Simulation summary

[r²SCAN+rVV10] RuAl(110) with a terrace Br coverage of 1.0 nm⁻², etch step *AlBr + *Br → AlBr2(g) (the Al is an adatom, and takes Br from the terrace), in-plane supercell area: 1.00 nm2 (remark: not checked against measurements; r2SCAN+rVV10's magnetism here may be an artefact; the open-shell product is less sure): net reaction energy after product desorption = 4.24 eV
[RPBE//rev-vdW-DF2] the reaction CH3C(CH)N* + O* → CH3C(C)N* + OH* on Mo(321) (remark: not checked against measurements): energy of reaction with all species adsorbed separately = 0.30 eV
[RPBE//rev-vdW-DF2] AlH2Cl(a) → AlH2(a) + Cl(a) on the Al-terminated (110) face of Al3Ta (remark: this method puts whole depositions too far uphill): energy of reaction with all species adsorbed separately = 0.56 eV
[RPBE//rev-vdW-DF2] the reaction CH2C(CH)C(CH2)O* → CH2C(C)C(CH2)O* + H* on Ru(10-11) (remark: not checked against measurements): energy of reaction with all species adsorbed separately = -0.32 eV
[r²SCAN+rVV10] amorphous HfO2 surface bearing 6.7 OH groups per nm², reaction Hf(NMe2)4 → HfC8H24N4(H)* (in which the surface's O-H bond parts, with what it took from the surface in brackets; Hf(NMe2)4 = tetrakis(dimethylamido)hafnium) at a full inhibitor layer of butylamine (bound by BuNH2 + OH* → C4H10N* + H2O; 4.2 per nm²), 1.19 nm² periodic slab model (remark: not checked against measurements; a product has no bond to the surface, and might desorb; one patch of a glass that a learned potential made): reaction energy to the adsorbed products, relative to the separated reactants = 0.15 eV
[optB88-vdW//rev-vdW-DF2] reaction Si2H6* + Cl* → SiH3SiH2* + HCl* on Si-terminated C54-TiSi2(111) precovered with 10.3 Cl per nm², periodic surface cell of 1.36 square nanometres (remark: not checked against measurements; the surface itself rearranges; the layer rearranges into a lower form than its reference; an adsorbed state may be short-lived; it may split as it lands; the layer rearranges into a higher form than its reference, and a lower one may exist; the layer has a lower arrangement that the search missed; may include a further rebuilding of the surface): energy of reaction with all species adsorbed separately = 0.37 eV
[optB88-vdW//rev-vdW-DF2] H-transfer step from adsorbed CNH to the Co(0001) surface, CNH* → CN* + H* (remark: not checked against measurements): energy of reaction with all species adsorbed separately = -0.37 eV
[optB88-vdW//rev-vdW-DF2] the reaction Ta(N(CH3)2)4(NH3)* → Ta(N(CH3)2)4* + NH3* on N-terminated ε-TaN(10-11) (remark: this method puts whole depositions too far uphill): energy of reaction with all species adsorbed separately = -1.75 eV
[rev-vdW-DF2] the reaction CH3NH2* → CH3* + NH2* on N/Ti-terminated TiN(100) (remark: not checked against measurements): energy of reaction with all species adsorbed separately = 0.29 eV
[HSE06-D3(BJ)//r²SCAN+rVV10] amorphous Si2N2O surface model with NH2, OH and NH groups at respective areal densities of 1.7, 3.4 and 3.4 nm⁻², reaction O-H* + MoCl5 → O-MoCl4* + HCl, 1.18 nm² periodic slab model (remark: not checked against measurements; its edge-sharing tetrahedra may be unusually reactive; one patch of a glass that a learned potential made; the slab has a lower form): reaction energy to the adsorbed products, relative to the separated reactants = -1.13 eV, net reaction energy with reactants and products at infinite separation = -1.07 eV, ΔE_des (gaseous product) = 0.06 eV
[r²SCAN+rVV10//rev-vdW-DF2] the reaction CH3CH2CH2CH2* → CH3CH2CH2CH* + H* on Al-terminated θ-CuAl2(001) (remark: not checked against measurements): energy of reaction with all species adsorbed separately = -0.08 eV
[optB88-vdW//rev-vdW-DF2] H-transfer step from adsorbed CH2CHCH to the Cu(111) surface, CH2CHCH* → CH2CCH* + H* (remark: not checked against measurements): energy of reaction with all species adsorbed separately = 0.42 eV
[r²SCAN on r²SCAN+rVV10 geometries] a-BN (sp²), reaction B-N + H2 → B-H + H-N of one molecule with one B-N bond, at a typical 1.45 Å bond making B–N–B angles of 116° and 130°, target B bonded to 3 N, leaving N to 3 B (remark: the same calculation in r2SCAN+rVV10 missed its lab check on reaction energies; the glass is a bond-switching model; the attacked bond doesn't fully break): energy of reaction from the separated gas molecule and glass, negative when energetically favored = 0.24 eV
[HSE06-D3(BJ)//r²SCAN+rVV10] amorphous TiO2 with 4.1 OH per nm², reaction O-H* + HfCl4 → O-HfCl3* + HCl at a full inhibitor layer of butylphosphonic acid (bound by BuPO3H2 + OH* → PC4H10O3* + H2O; 3.4 per nm²), less one molecule per cell,, 1.46 nm² cell (remark: not checked against measurements; one patch of a glass that a learned potential made; the reference layer relaxed to a lower form): net reaction energy with reactants and products at infinite separation = 1.10 eV
[RPBE//r²SCAN+rVV10] monolayer MoS2, with one top S in 16 missing, etch step O3(g) → O (on 3 Mo) + O2 (near the surface, with no covalent bond to it) (O3 breaking its O-O bond), 1.40 nm² cell (remark: not checked against measurements): energy of the product relative to the separated reactants = -4.94 eV
[RPBE//r²SCAN+rVV10] mono-Cl-terminated Si(111), one Cl per top-layer Si, etch step (*Si)2SiCl2 + F(g) → (*Si)SiCl2F + *Si• (F• breaking the Si-Si back bond; once the site has reacted with 1 Cl2), in-plane supercell area: 1.15 nm2 (remark: not checked against measurements; an adsorbed atom starts beneath the surface; includes the strain of a crowded layer; other bonds change too): energy of the product relative to the separated reactants = -4.54 eV